1. BeMgSi2As3P (space group P1, No. 1): PBEsol E_f -0.23 eV per atom
2. Na2LiBa3SbBi2 (space group Amm2): WC E_f -0.92 eV per atom
3. GaNiPdSc (space group F-43m, No. 216): SevenNet-l3i5 (machine-learned potential) E_f -0.69 eV per atom
4. ordered Mg1.5Zn0.5GeO4 (space group R-3m, No. 166): GAM (remark: doubtful: it includes the strain energy of another functional's geometry) E_f -1.86 eV per atom
5. Sc2Pt11AuIn2 (space group I4/mmm): PET-OMAD-S (machine-learned potential) E_f -0.69 eV per atom
6. Pd2CrV5 (space group P-4m2, No. 115): PBEsol E_f -0.10 eV per atom
7. ordered Cd0.25Zn0.5Hg0.25Se0.75Te0.25 (space group Cm, No. 8): PET-OMAD-S (machine-learned potential) E_f -0.45 eV per atom
8. Mn5Te4 (space group I4/m, No. 87): r²SCAN (remark: doubtful: it includes the strain energy of another functional's geometry) E_f -0.01 eV per atom